Calculated properties

a-In-Zn-O (cation ratio In:Zn = 1:1), Zn atom (bonded to 5 O at 1.97 to 2.37 Å), pristine, quenched model 4 by DFT-r2SCAN (remark: such values missed their lab check; a learned potential made the glass) => quadrupole coupling C_Q of ⁶⁷Zn 13.0 MHz, field-gradient asymmetry η 0.34
gaseous LaCl, name: lanthanum monochloride by r2SCAN-D4//ωB97X-D3(BJ) (remark: not checked against measurements) => anion vertical detachment energy 0.94 eV
gas-phase reaction [InFCl2]2 → 2 InFCl2 by r2SCAN-D4//PBE0-D3(BJ) => dissociation enthalpy at 298 K 196.9 kJ/mol
Ru(dmbd)(CO)$_{2}$* on a-TiO$_{2}$ (4.1 OH per nm²), formed via Ru(dmbd)(CO)$_{3}$ → Ru(dmbd)(CO)$_{2}$* + CO, H2 adsorbed, supercell area 1.46 nm², p$_{gas}$ = 10 Pa by transition-state theory on r2SCAN+rVV10 (remark: not checked against measurements; one patch of a glass that a learned potential made) => log10 of the equilibrium fractional coverage by the intact molecule, ignoring reactions (250 °C) -6.8
O_i in amorphous InGaZnO$_{4}$ generated with a cooling rate of 270 K/ps, at a site where it rests at charge 0 as a peroxide ion, with O bonded to Zn at 2.02 Å, Ga at 2.06 Å, and O bonded to Ga at 1.98 Å, Zn at 2.03 Å by DFT-r2SCAN (remark: a learned potential made the glass; not checked against measurements, and a related check on crystals missed; one site in one model; includes a lasting rearrangement of the glass) => transition level above valence band (0/-2) 0.49 eV
a-In-Ga-O (cation ratio In:Ga = 1:1), In atom (neighbours O at 2.11, 2.12, 2.24, 2.25, 2.25, 2.41 and 2.52 Å; nearest metal Ga at 3.01 Å; 4.79 Å from the defect) at an O vacancy (charge +1; the missing O was bonded to 3 In and 1 Ga; nearest metals In at 2.1 Å, In at 2.2 Å, In at 2.5 Å, Ga at 3.2 Å and Ga at 3.2 Å) by HSE06 on r2SCAN geometries (remark: a learned potential made the glass; this form is never the stable one in HSE06) => net s spin on the atom (in its PAW sphere) 0.005 electrons, net p spin on the atom (in its PAW sphere) 0.002 electrons, net d spin on the atom (in its PAW sphere) 0.000 electrons
Ta2N (space group P-31m), Cl trapped at a vacancy of N, the lowest of the inequivalent N sites, Cl next to 6 Ta, including the vacancy's formation, Cl taken from Cl2 gas, removed N referred to the pure element by DFT-r2SCAN (remark: not checked against measurements) => solution energy (without zero-point energy) 6.19 eV, solution energy (with zero-point energy) 6.24 eV
HfO$_{2}$:Gd (Pca2₁, 6.25% cation-site substitution, 1.56% of O sites vacant for charge balance), (111) film, +3% biaxial strain, one Hf$_{30}$Gd$_{2}$O$_{63}$ SQS by DFT-PBEsol (remark: not checked against measurements) => mean static permittivity (at fixed strain) 29.1, static permittivity normal to the film (at fixed strain) 26.9, mean optical permittivity 5.05, static permittivity along the long axis a (at fixed strain) 22.0, static permittivity along b (at fixed strain) 30.8, static permittivity along the polar axis c (at fixed strain) 34.6
reaction of adsorbed Al(CH$_{3}$)$_{3}$ with adsorbed TiF$_{4}$ to give adsorbed Al(CH$_{3}$)$_{3}$F and adsorbed TiF$_{3}$ on Al-terminated γ-TiAl(110) by harmonic transition-state theory on r2SCAN+rVV10//rev-vdW-DF2 (remark: the same calculation in rev-vdW-DF2 missed its lab check on barriers; the energy of spin polarization is rev-vdW-DF2's; a much lower path may exist; only an estimate, as no saddle converged; the slab's lower magnetic state isn't used; further bonds break past the saddle) => log10 of the forward rate constant in s⁻¹ (200 °C, per site at unit coverages) -8.0, log10 of the forward rate constant in s⁻¹ (300 °C, per site at unit coverages) -4.3, log10 of the forward rate constant in s⁻¹ (400 °C, per site at unit coverages) -1.8, log10 of the backward rate constant in s⁻¹ (300 °C, per site at unit coverages) 2.7
diamond (C), Mg$_{C}$ defect, charge 0, spin 1, about C3v symmetry, nucleus: C with 3 C at 1.48 to 1.49 Å and 1 Mg at 1.86 Å, with the most spin, mean of 3 alike by DD-PBE0 on HSE06 geometries => isotropic ¹³C hyperfine coupling a 27.1 MHz, axial ¹³C hyperfine coupling b (A∥ = a + 2b) 25.2 MHz, net spin on the atom (in its Voronoi cell) 0.404 electrons
H$_{2}$* on RuAl(100) (Al-terminated) with 14.9 F per nm² pre-adsorbed, 1.07 nm² surface supercell by RPBE//rev-vdW-DF2 (remark: the same calculation in rev-vdW-DF2 missed its lab check on clean surfaces; the surface itself rearranges) => adsorption energy (negative if bound) 0.00 eV, change in adsorption energy from the clean surface (positive if weaker) -0.01 eV
single gas-phase pair of neutral Sc and Ni atoms, zero of energy at infinitely separated atoms, lowest electronic state obtained by scalar-relativistic r2SCAN (remark: not checked against measurements) => interaction energy (0.5 Å apart) 1070.4 eV, interaction energy (0.6 Å apart) 546.2 eV, interaction energy (0.7 Å apart) 294.2 eV, interaction energy (0.8 Å apart) 168.1 eV, interaction energy (0.9 Å apart) 99.62 eV, interaction energy (1 Å apart) 59.20 eV
Cr-doped wurtzite AlN with Cr on 33.3% of cation sites, stress-free, Al$_{32}$Cr$_{16}$N$_{48}$ SQS supercell, one configuration by DFT-r2SCAN (remark: not checked against measurements) => lattice constant a 3.180 Å, lattice constant c 4.898 Å
single gas-phase pair of neutral Pd and Cd atoms, b = 0 trajectory on the lowest electronic state found, as a function of relative translational energy by scalar-relativistic Hartree-Fock (remark: not checked against measurements) => distance of closest approach (at 1000 eV) 0.706 Å, distance of closest approach (at 3000 eV) 0.509 Å
single gas-phase pair of neutral He and Ne atoms, best candidate found for the electronic ground state by scalar-relativistic r2SCAN => highest occupied orbital energy (0.25 Å apart) -4.30 eV, highest occupied orbital energy (0.3 Å apart) -4.32 eV, highest occupied orbital energy (0.35 Å apart) -4.34 eV, highest occupied orbital energy (0.4 Å apart) -4.35 eV, highest occupied orbital energy (0.45 Å apart) -4.36 eV, highest occupied orbital energy (0.5 Å apart) -4.34 eV
TiI₂ on the Si-terminated (111) surface of C54-phase TiSi₂ by rev-vdW-DF2 => shortest bond from adsorbate Ti to surface Si 2.63 Å, shortest bond from adsorbate Ti to surface Ti 2.74 Å, shortest bond from adsorbate I to surface Ti 3.05 Å, longest Ti-I bond length within the adsorbate 2.80 Å